HSE06 + SOC gives holes in the valence band of orthorhombic ordered Ga0.5Al0.5PS4 [P222] a Seebeck coefficient (1e+18 cm⁻³ doping, 300 K) of 578 μV K⁻¹, a Seebeck coefficient (1e+19 cm⁻³ doping, 300 K) of 381 μV K⁻¹, a Seebeck coefficient (1e+20 cm⁻³ doping, 300 K) of 197 μV K⁻¹ and a Seebeck coefficient (1e+21 cm⁻³ doping, 300 K) of 69 μV K⁻¹.

r²SCAN+rVV10 predicts that orthorhombic Cs2CuNbSe4 [Fddd] (300 K) has a phononic part of the thermal conductivity of 0.85 W/mK, an isotope-pure lattice thermal conductivity (LTC) of 0.85 W/mK, a lattice contribution to the thermal conductivity with 100 nm grains of 0.72 W/mK, a lattice thermal diffusivity (D_lat) of 0.71 mm²/s, an isochoric heat capacity Cv of 1.20 MJ/(m³ K) and a heat-capacity-weighted mean anharmonic linewidth relative to frequency (%) of 3.7.

r²SCAN + SOC gives ZrSe3 [Cmcm] (remark: The undoped crystal's own electrons and holes change the coefficient by 10 μV/K or more up to 10¹⁹ per cm³ at 600 K and up to 10²⁰ at 900 K, and the second set's often at heavier doping and lower temperature too. Those values, of which some even have their sign reversed, hang on the gap, and on giving electrons and holes the same relaxation time. r2SCAN usually makes a gap too narrow. HSE06 gives these bands a gap of 0.91 eV) an undoped c-axis Seebeck coefficient at room temperature of 946 μV K⁻¹, an undoped c-axis Seebeck coefficient at 600 K of 563 μV K⁻¹ and an undoped c-axis Seebeck coefficient at 900 K of 430 μV K⁻¹.

HSE06 predicts that orthorhombic La2ThS5 [Pnma] has an ion-clamped dielectric constant of 6.73, a real part of the refractive index of 2.59, a double refraction of 0.027, a normal-incidence reflectance below the band gap of 0.197 and a high-frequency polarizability α_∞ of 30.6 Å³ per formula unit.

r²SCAN gives orthorhombic Ca2BiVO6 [Cmc21] an average vibrational frequency of the calcium atoms of 209 cm⁻¹, an average vibrational frequency of the bismuth atoms of 115 cm⁻¹, an average vibrational frequency of the vanadium atoms of 420 cm⁻¹ and an average vibrational frequency of the oxygen atoms of 405 cm⁻¹.

HSE06 + SOC gives rhombohedral bismuth sulfide [R-3c] an undoped Seebeck coefficient α at 600 K (scattering rate ∝ DOS) of 714 μV K⁻¹ and an undoped Seebeck coefficient α at 900 K (scattering rate ∝ DOS) of 485 μV K⁻¹.

r²SCAN gives rhombohedral Sr2CaTeO6 [R-3] an average vibrational frequency of the strontium atoms of 121 cm⁻¹, an average vibrational frequency of the calcium atoms of 269 cm⁻¹, an average vibrational frequency of the tellurium atoms of 266 cm⁻¹ and an average vibrational frequency of the oxygen atoms of 411 cm⁻¹.

r²SCAN predicts that monoclinic Sr2SmSbO6 [P21/c] has an electron–LO-phonon coupling constant α_e of 2.17, a binding energy of the electron polaron of 132 meV, an electron polaron effective mass of 0.70 m_e and an effective longitudinal optical phonon frequency of 59 meV.

r²SCAN predicts that Sr4SnO6 [R-3c] (at 600 K) has a phononic part of the thermal conductivity for heat flow along the crystallographic a axis of 1.7 W/mK, a lattice contribution to the b-axis thermal conductivity of 1.7 W/mK and a lattice thermal conductivity along [001] of 2.5 W/mK.

r²SCAN gives cubic Zn4B6O12S [I-43m] a specific heat capacity at room temperature of 0.601 J/(g K).

r²SCAN + SOC predicts that electron carriers in tetragonal ordered Sn0.5Ge0.5O2 [I41md] has a Seebeck coefficient (1e+18 cm⁻³ doping, 300 K) of -308 μV K⁻¹, a Seebeck coefficient (1e+19 cm⁻³ doping, 300 K) of -132 μV K⁻¹ and a Seebeck coefficient (1e+20 cm⁻³ doping, 300 K) of -35 μV K⁻¹.

r²SCAN+U gives LiFeGe2O6 [C2/c] (remark: has imaginary modes) a most negative vibrational frequency of the lattice of -85 cm⁻¹, a high-frequency edge of the phonon DOS of 945 cm⁻¹ and a highest zone-center longitudinal optical phonon frequency of 938 cm⁻¹.